1. FeAgO4 in I-4: PBEsol (remark: without LO-TO splitting) ω_max(Γ) 820 cm-1
2. ordered In0.6Al0.4P in I-4m2: r2SCAN+D4 (remark: without LO-TO splitting) ω_max(Γ) 434 cm-1
3. ScAg5Si in P4/mmm: PBEsol (remark: without LO-TO splitting) ω_max(Γ) 277 cm-1
4. ordered Ba0.5Ca0.5Cu2Si2 in Cmmm, on the lattice of BaCaAu4Si4: PBEsol (remark: without LO-TO splitting) ω_max(Γ) 282 cm-1
5. KAlO3 in P4mm: HSE06 (remark: without LO-TO splitting) ω_max(Γ) 718 cm-1
6. YScF6 in Fm-3m: PET-MAD-S 1.6 (machine-learned potential) (remark: without LO-TO splitting) ω_max(Γ) 618 cm-1
7. In2AlP2As in P3m1, -4.5% biaxial strain in the (0001) plane: PBEsol (remark: without LO-TO splitting) ω_max(Γ) 438 cm-1
8. CaAuInGa in C2/m, at 4.5 GPa: r²SCAN (remark: without LO-TO splitting) ω_max(Γ) 223 cm-1
9. ordered ZnS0.6Se0.4 in R-3m: r²SCAN (remark: without LO-TO splitting) ω_max(Γ) 293 cm-1
10. AgIn3As2Se2 in P-4m2: LDA (remark: without LO-TO splitting) ω_max(Γ) 226 cm-1
11. SrSnS2 in Pm: PET-OMat-S (machine-learned potential) (remark: without LO-TO splitting) ω_max(Γ) 201 cm-1
12. Na2CuSiS2Se2 in Fmm2: PBEsol (remark: without LO-TO splitting) ω_max(Γ) 505 cm-1
13. ordered Ba0.5Ca0.5GeO3 in Fm-3m, on the lattice of BaSrGe2O6: r²SCAN (remark: without LO-TO splitting) ω_max(Γ) 745 cm-1
14. LiK2BiCl6 in R3: SevenNet-0+D3(BJ) (machine-learned potential) (remark: doubtful; without LO-TO splitting) ω_max(Γ) 267 cm-1
15. ordered Ga0.75Al0.25P0.25As0.75 in Amm2, +1.5% biaxial strain in the (001) plane, other dimensions held: PET-OMAD-S+D3(BJ) (machine-learned potential) (remark: without LO-TO splitting) ω_max(Γ) 366 cm-1
16. ZrAlSe in P4/nmm: PBEsol (remark: without LO-TO splitting) ω_max(Γ) 386 cm-1
17. CuCd2GaO4 in I-42m: PBEsol (remark: without LO-TO splitting) ω_max(Γ) 592 cm-1
18. SrTiSi2O7 in Cmcm, -0.75% uniaxial strain along [001]: r²SCAN (remark: without LO-TO splitting) ω_max(Γ) 1252 cm-1
19. ordered In0.75Ga0.25As in Pmm2: r²SCAN (remark: without LO-TO splitting) ω_max(Γ) 245 cm-1
20. Y2PtGe in Amm2: HSE06 (remark: without LO-TO splitting) ω_max(Γ) 196 cm-1
21. Hg4CdSeTe4 in R3m: Stillinger-Weber (force field) (remark: without LO-TO splitting) ω_max(Γ) 201 cm-1
22. Ga4B3As7 in R3m: r²SCAN (remark: without LO-TO splitting) ω_max(Γ) 647 cm-1
23. ordered InAs0.75Sb0.25 in R3m: r²SCAN (remark: without LO-TO splitting) ω_max(Γ) 219 cm-1
24. AgRhPbS4 in Imma: PBEsol (remark: without LO-TO splitting) ω_max(Γ) 356 cm-1